Compound, Symmetry, System, Theory, Remark, Result
orthorhombic tantalum tungsten molybdenum selenide (TaWMo₂Se₈), Pmm2, "+2.4% biaxial strain parallel to (010), zero out-of-plane strain", PBE+D3(BJ), -, mean distance to the nearest neighbour 2.558 Å; shortest distance from W to its first shell of neighbours 2.552 Å; longest distance from W to its first shell of neighbours 2.558 Å
defect chalcopyrite ZnGa₂S₄, I4̄, -, DFT (PBEsol), doubtful, mean distance to the nearest neighbour 2.290 Å